Compound; Case; Functional; Remark; Result
the gas-phase reaction Al(Me-amd)Cl2 → Al(CH3NC(CH3)NCH2)Cl2 + H; Me-amd: N,N'-dimethylacetamidinate; CCSD(T)//PBE0-D3(BJ); not checked against measurements; 298 K enthalpy of reaction 374.6 kJ/mol
gas-phase reaction As(OtBu)3 + NH3 → As(NH2)(OtBu)2 + tBuOH; -; PBE0-D3(BJ); not checked against measurements; "molar enthalpy of reaction, Δ_rH_m, at 298 K 22.8 kJ/mol; entropy change of the reaction at 298 K and 1 bar 42 J/(mol K)"